Calculated properties

PdCuZn (I4mm), fixed PdAuZn cell | DFT (r2SCAN) (remark: without LO-TO splitting) | highest zone-center phonon frequency 144 cm⁻¹
NbNiAl₂ (Pmmn) | BLYP (remark: doubtful: it includes the strain energy of another functional's geometry) | formation energy -0.35 eV per atom
Zr₂IrCo₃ (R3̄m) | DFT (PBEsol) | bulk modulus 225 GPa
Si₁₃C (I4̄m2) | DFT (PBEsol) | volume 18.4 Å³ per atom
K₄H₄TeSSe₂ (Cm) | hybrid DFT (HSE06) | volume 27.3 Å³ per atom
GaIn3As2PSb (Cm) | DFT (r2SCAN) (remark: doubtful: the gap is so narrow that the bands may be crossed or inverted) | theoretical smallest direct gap 0.097 eV
SrPtAs (I4₁md) | PET-MAD-S 1.6 (machine-learned potential) | volume 23.4 Å³ per atom
RbPtO6I (P312) | DFT (r2SCAN) (remark: without LO-TO splitting) | highest zone-center phonon frequency 666 cm⁻¹
ordered Ge₀.₁₂₅Si₀.₈₇₅ (Cm), -2.4% isotropic strain within the (001) plane | DFT (r2SCAN) | lowest optical phonon at the zone centre (negative if imaginary) 92.96 cm⁻¹
Sr₂MnPbTe₄ (P2/m) | hybrid DFT (HSE06) | net magnetic moment 0.62 μB per atom
ordered CsAuZnTe₀.₅Se₁.₅ (Cm) | DFT (r2SCAN) | hole mass (harmonic mean over directions) 0.691 m_e | highest zone-centre vibration of the computed cell 224.0 cm⁻¹ | energy of mixing from CsAuZnSe2 and CsAuZnTe2 in the Cmme structure 4.611 meV/atom
infinite-layer LaNiO₂, -1.6% isotropic strain within the (001) plane | LDA+U (remark: doubtful) | energy relative to the unstrained cell 8.187 meV/atom | mean in-plane stress, positive in tension -6.803 GPa
YCd₂AsO₆ (R3) | DFT (r2SCAN) (remark: without LO-TO splitting) | highest zone-center phonon frequency 739 cm⁻¹
Ba3Ca4O7 (Immm) | SevenNet-0 (machine-learned potential) (remark: without LO-TO splitting) | highest zone-center phonon frequency 450 cm⁻¹
CSi₃ (Cmcm) | MS2 | volume 14.8 Å³ per atom
CuAuAg₄ (C2/m) | HISS | volume 16.8 Å³ per atom
Ca4Si2SeS7 (Pm) | hybrid DFT (HSE06) (remark: doubtful: it includes the strain energy of another functional's geometry) | energy of mixing from Ca2SiS4 and Ca2SiSe4 in the Ama2 structure 12.34 meV/atom
Cu5Al (Cmmm) | DFT (r2SCAN) | volume 11.9 Å³ per atom
NaCuHgSnSe4 (I-4) | DFT (r2SCAN) (remark: without LO-TO splitting) | highest zone-center phonon frequency 231 cm⁻¹
CsGaBr₃ (P1̄) | DFT (PBEsol) | bulk modulus 7 GPa
L12 Pt₃Ag, +1% [110] uniaxial strain | DFT (r2SCAN) (remark: without LO-TO splitting) | highest zone-center phonon frequency 198 cm⁻¹
InGa4PAs4 (R3m) | hybrid DFT (HSE06) (remark: without LO-TO splitting) | highest zone-center phonon frequency 366 cm⁻¹
Y2CN2O2 (P63/mmc), +2.25% uniaxial strain along [0001], other dimensions held | DFT (PBEsol) | theoretical band gap 3.93 eV
V₆CN₂ (P312) | r2SCAN+SOC | formation energy -0.95 eV per atom
ordered Mg₀.₂₅Hg₀.₂₅Zn₀.₅Se (P3m1) | hybrid DFT (HSE06) | mean electron effective mass 0.12 electron masses
NiCu₂Si (I4/mmm) | DFT (r2SCAN) | volume 11.1 Å³ per atom
Ca2Ge4As3P (Pm) | rVV10 | mean distance from P to its 3 nearest neighbours 2.573 Å | mean distance from As to its 3 nearest neighbours 2.641 Å
La₂CuSi (Amm2) | DFT (r2SCAN) | density of states within about 0.2 eV of the Fermi level 0.928 states/eV per atom | mean Fermi velocity 2.496 10⁵ m/s | Drude plasma energy (mean over directions) 2.944 eV | resistivity times mean free path, ρλ (mean over directions) 16.81 10⁻¹⁶ Ω m²
TaAu₃ (I4/mmm) | SCAN | volume 16.8 Å³ per atom
CaO₃ (Aea2), +1.5% isotropic strain within the (001) plane | DFT (r2SCAN) | longest distance from Ca to its first shell of neighbours 3.093 Å | strain normal to the (001) plane -1.364 %
ScSbS₂F₂ (Pmn2₁) | r2SCAN+D3(BJ) | lowest optical phonon at the zone centre (negative if imaginary) 35.65 cm⁻¹
BaAuAgGe₂ (I4̄m2) | LAK | volume 24.4 Å³ per atom